Calculated properties

| compound | symmetry | functional | ΘD (elastic) [K] |
|---|---|---|---|
| TiHfCAs | P4/mmm | r2SCAN meta-GGA | 473.6 |